C on O's site with added H near the interface of amorphous Al2O3 on amorphous InGaZnO4, 6.9 Å into the amorphous InGaZnO4 from interface 1 by r2SCAN (remark: one site in one model; one charge is only metastable; includes a wider rearrangement of the stack; an unsure charge correction; its depth differs with its charge; the same calculation in HSE06 missed its lab check) => transition level above valence band of amorphous InGaZnO4 (+5/+4) 3.41 eV
substitutional Zn on an Si site near the amorphous SiO2/amorphous InGaZnO4 interface, 4-coordinated site (all O) in amorphous SiO2, 2.1 Å away from interface 2 by HSE06 (remark: one site in one model; one charge is only metastable; includes a wider rearrangement of the stack; involves a charge at which the stack's own anions bond to each other; not converged with the cell's size; this method missed its lab check) => transition level above valence band of amorphous InGaZnO4 (+1/0) -0.81 eV, transition level below conduction band of amorphous InGaZnO4 (+1/0) 3.43 eV, transition level above valence band of amorphous SiO2 (+1/0) 0.21 eV, transition level below conduction band of amorphous SiO2 (+1/0) 7.26 eV
interstitial O near the a-HfO2/a-InGaZnO4 interface, 3.8 Å into amorphous HfO2 from interface 1, bonded to 3 Hf at charge +2 and to 1 Ga + 2 Hf + 1 In at charge -2 by HSE06 (remark: one site in one model; the defect moves or rebonds away from this site; not converged with the cell's size; this method missed its lab check) => transition level above valence band of amorphous InGaZnO4 (+2/0) 1.59 eV, transition level below conduction band of amorphous InGaZnO4 (+2/0) 1.03 eV, transition level above valence band of amorphous HfO2 (+2/0) 1.28 eV, transition level below conduction band of amorphous HfO2 (+2/0) 4.27 eV